Crystal	Space group	Functional	Energy of formation [eV/atom]	lab value
Ge₄Rh₄U₃	Immm, orthorhombic	DFT (PBEsol)	-0.53	-
AsCo₃O₆	R3, rhombohedral	r2SCAN+U	-1.36	-
Na₂Se₂Zn	Ibam, orthorhombic	DFT (r2SCAN)	-1.11	-
Ba₂CoO₃	Cmcm, orthorhombic	r2SCAN+U	-2.19	-
Bi₂BrO₄Pr	P4/mmm, tetragonal	r2SCAN+rVV10	-2.15	-
CsI₃Yb	Pnma, orthorhombic	DFT (PBE)	-1.54	-
TiW₃	P4/mmm, tetragonal	DFT (r2SCAN)	-0.02	-
FeF3	Pmmm	r2SCAN+U	-2.62	FeF3 (R-3c): formation enthalpy -1042 kJ/mol (298 K)
C₃Cl₅Gd₆	C2/m, monoclinic	DFT (PBE)	-1.41	-
BrSiZr	P4/nmm, tetragonal	optB86b-vdW	-0.89	-
Ag₃Au₃S₆Sb₂	P1, triclinic	r2SCAN+rVV10	-0.17	-
CaMnSb₂	P4/nmm, tetragonal	DFT (r2SCAN)	-0.70	-